Computed values

low-density non-crystalline InGaZnO₄ (mass density 5.24 g/cm³), In atom (bonded to 5 O; 2.73 Å from the defect) at interstitial H (charge +1; as a hydroxyl; nearest metals In at 2.6 Å, In at 2.7 Å, In at 2.7 Å, Zn at 2.7 Å and Zn at 3.6 Å)
functional: DFT-r2SCAN
remark: not checked against measurements; a learned potential made the glass; without the cell's charged background, about 0.2 eV higher per unit of positive charge; with the core hole its sign may differ
initial-state contribution to the In 1s binding energy shift from the average over In atoms in the defect-free film: 0.31 eV
defect-induced initial-state shift in the In 1s binding energy of the same atom: 0.49 eV